Computed values

Q: What does r2SCAN+U give for anatase HfO2 in I41/amd (spin polarization neglected)?
A: The theoretical least direct gap is 5.27 eV.
Experimentally, HfO2 (phase not stated) has a smallest direct gap of 5.9 eV.

Q: What does r²SCAN give for Tl2Zn3Mo6O16 in R-3m?
A: The energy of formation is -1.87 eV per atom.

Task: estimate the r2SCAN+rVV10 result for KCuTeO5 in P21/m.
Answer: theoretical band gap 1.01 eV

Q: What does HSE06 give for LiMgPO4 in R3?
A: The net moment is 0.00 μB per atom.

Task: estimate the PBEsol result for KSbS2 in P2/c.
Answer: bulk modulus 26 GPa

Q: What does r2SCAN+rVV10 give for ordered GaSb0.5As0.5 in I-42d?
A: The energy of formation is -0.30 eV per atom.

Task: estimate the r²SCAN result for Sc2TaN3 in Pnma.
Answer: bulk modulus 263 GPa

Task: estimate the r²SCAN result for Zr3AsN3 in P-31m.
Answer: energy of formation -1.55 eV per atom

Q: What does r²SCAN give for LiCaZnAlO4 in I-4?
A: The shear modulus is 43 GPa and the Young's modulus is 112 GPa.

Task: estimate the r2SCANh result for NaMo2O5 in C2/m.
Answer: energy of formation -1.97 eV per atom

Task: estimate the r²SCAN result for Na2CaAl2SiO4(PO4)2 in Ibca.
Answer: energy of formation -2.88 eV per atom

Q: What does r²SCAN give for Zr3GeN in Cmcm?
A: The density is 7.09 g/cm³, the energy above competing phases is -38 meV/atom, the cohesive energy is 6.45 eV/atom and the states at Fermi level is 0.44 per eV per atom.

Q: What does HSE06 give for Y2SiO4Se in Pbcm?
A: The volume is 14.0 Å³ per atom.

Q: What does r2SCANh give for MoZn4In7Sn4P15Cl in P1?
A: The largest atomic moment is 1.84 μB and the magnetisation is 0.00 T.

Q: What does r²SCAN give for HgBeSiO4 in I-4?
A: The density is 6.12 g/cm³ and the cohesive energy is 5.14 eV/atom.

Task: estimate the r2SCAN+rVV10 result for Be2SnGeAs4 in P2221.
Answer: net moment 0.00 μB per atom